DFT results

Crystal; System; Theory; Remark; c-axis longitudinal acoustic velocity with piezoelectric stiffening [km/s]
wurtzite Al0.75Sc0.25N with Si on 18.8% of the cation sites and compensating vacancies on 6.25% of the cation sites; stress-free, one quasi-random Al24Sc12Si9N48 cell; DFT-LDA; -; 8.60
Ga-substituted wurtzite Al0.75Sc0.25N (16.7% cation-site substitution); (0001) film, -3% biaxial strain, one Al28Sc12Ga8N48 SQS; r2SCAN meta-GGA; not checked against measurements; 9.44
Y-substituted wurtzite Al0.75Sc0.25N (16.7% cation-site substitution); (0001) film, 0% biaxial strain, one Al28Sc12Y8N48 SQS; r²SCAN+rVV10; not checked against measurements; 8.07
Lu-substituted wurtzite GaN (41.7% cation-site substitution); fully relaxed, single Ga28Lu20N48 SQS; DFT (PBEsol); not checked against measurements; 5.19
Mg-Ti co-doped wurtzite AlN with 16.7% Mg and 16.7% Ti on the cation sites; (0001) film, -1% biaxial strain, one Al32Mg8Ti8N48 SQS; r²SCAN+rVV10; not checked against measurements; 9.68
Be-Zr co-doped wurtzite GaN with 16.7% Be and 16.7% Zr on the cation sites; fully relaxed, single Ga32Be8Zr8N48 SQS; DFT (PBEsol); not checked against measurements; 7.21
Al-doped wurtzite Zn0.67Mg0.33O with Al on 8.33% of cation sites and charge-compensating vacancies on 4.17% of cation sites; fully relaxed, single Zn26Mg16Al4O48 SQS; DFT (PBEsol); not checked against measurements; 6.38
wurtzite-type AlN with Sc substituting 25% of the cations in c-axis-oriented columns; unstrained Al36Sc12N48 supercell; r2SCAN meta-GGA; -; 9.56